{"formula": "ferroelectric orthorhombic ZrO2", "case": "(100) surface, 8.0 Å slab", "xc": "HSE06@PBE", "electron affinity χ [eV]": 2.79, "experimental value": "ZrO2 (phase not stated): electron affinity = 2.5 eV"}
{"formula": "tetragonal LaIrGe3", "sg": "I4mm", "case": "(100) surface, 6.7 Å slab", "xc": "rev-vdW-DF2", "work function φ [eV]": 4.12}
{"formula": "rhombohedral Al2NP", "sg": "R-3m", "xc": "PBEsol", "formation energy [eV/atom]": -0.53}
{"formula": "NbMoN2", "sg": "P-6m2", "xc": "r2SCAN", "lowest optical-branch frequency at the BZ center (negative for an imaginary mode) [cm-1]": 124.3}